Calculated properties

formula, symmetry, case, method, remark, result
a-In-Zn-O (cation ratio In:Zn = 1:1), -, "Zn atom (bonded to 4 O; 2.69 Å from the defect) at an O vacancy (charge +2; the missing O was bonded to 2 In and 2 Zn; nearest metals In at 2.4 Å, In at 2.7 Å, Zn at 2.7 Å, Zn at 2.7 Å and Zn at 2.7 Å)", LAK on r2SCAN geometries, such values missed their lab check; a learned potential made the glass, electric quadrupole interaction constant C_Q(⁶⁷Zn) 25.3 MHz
reaction Sc(Me-amd)2* + H* → Sc(Me-amd)* + HMe-amd* on Sc/Si-terminated ScSi(010) (axes c < a < b), -, "HMe-amd: N,N'-dimethylacetamidine, Me-amd: N,N'-dimethylacetamidinate", rev-vdW-DF2, "this method missed its lab check; the saddle is only one stage's, and another may be higher; DFT didn't follow the whole path", ΔE‡ from the separately adsorbed reactants 2.88 eV
aluminum nitride, -, "Mo-for-Al substitution, charge 0, spin 1/2, about Cs symmetry, nucleus: Al with 4 N at 1.87 to 1.91 Å, 3.3 Å from the atom with the most spin, mean of 2 alike", DD-PBE0 on HSE06 geometries, the ground state is unsure; the isotropic part lacks core polarization, ²⁷Al Fermi contact coupling A_iso 6.76 MHz; axial part b of the aluminum-27 hyperfine interaction (A∥ = A_iso + 2b) 0.90 MHz
Ni-Al compound Ni₂Al₃, #164, "vacancy-mediated Hf diffusion, Al-site substitutional–vacancy pair, vacancy also on the Al site", PBEsol on r2SCAN geometries, not checked against measurements; the host rearranges differently round the pair and the lone vacancy; in the lowest pair an atom of Ni has filled the Al vacancy and left its own site empty, solute–vacancy binding energy (positive = attractive) 0.86 eV